{"compound": "amorphous InGaZnO₄", "system": "Zn atom (bonded to 4 O; to 5 O without the defect; 2.46 Å from the defect) at an O vacancy holding two H (charge +2; as one H on metal and a hydroxyl; the missing O was bonded to 1 In, 1 Ga and 1 Zn; nearest metals Ga at 1.8 Å, In at 2.4 Å, Zn at 2.5 Å, Zn at 3.0 Å and Ga at 3.6 Å)", "method": "r2SCAN", "remark": "not checked against measurements; a learned potential made the glass; without the cell's charged background, about 0.2 eV higher per unit of positive charge; with the core hole its sign may differ", "Zn 1s binding energy shift without final-state effects, relative to the Zn average in the defect-free film [eV]": 0.50, "defect-induced initial-state shift in the Zn 1s binding energy of the same atom [eV]": 0.23}